Simulation summary

## (2×1)-reconstructed Ge(100) surface with one OH/H pair on every dimer and all OH on the same side of the row, etch step (*Ge)2(*GeH)Ge(OH) + HBr(g) → (*Ge)2(*GeH)GeBr + H2O(g) (HBr replacing OH), at the Ge that starts bonded to O at 1.80, Ge at 2.44, Ge at 2.45 and Ge at 2.52 Å, whose 1.80 Å bond breaks, 1.28 nm² cell
HSE06-D3(BJ)//r²SCAN+rVV10 results
remark: its k-points omit Γ, so the gap may be too wide
theoretical electronic gap of the starting thin slab model, counting surface states: 1.77 eV
highest occupied level of the slab relative to the vacuum level before reaction: -5.31 eV
vacuum-referenced lowest unoccupied eigenvalue of the slab prior to the step: -3.54 eV
theoretical band gap Eg of the thin slab after reaction (surface states included, any gas-phase product removed): 1.76 eV
top of the slab's occupied states relative to vacuum at the end of the step, with any evolved gas removed: -5.58 eV
E_LUMO of the reacted slab (E_vac = 0, any gas product removed): -3.82 eV

## monoclinic hafnium(IV) oxide, Sn replacing Hf next to Zr replacing Hf, charge -1, spin 1/2, about C1 symmetry, nucleus: O with 2 Hf at 2.01 to 2.10 Å and 1 Sn at 2.07 Å, 2.07 Å from the atom with the most spin
hybrid DFT (HSE06) results
remark: this charge is never the stable one
l = 1 component of the spin population in the atom's PAW sphere: 0.046 electrons